Computed values

When SnPb5Cd2Se2Te6 (Fmmm) is calculated with MACE-MPA-0 (machine-learned potential) (remark: doubtful: the cell and its end members may not have kept one structure), the enthalpy of mixing ΔH_mix from the Pmmm end members Pb3CdSeTe3 and Sn3CdSeTe3 is 2.660 meV atom⁻¹.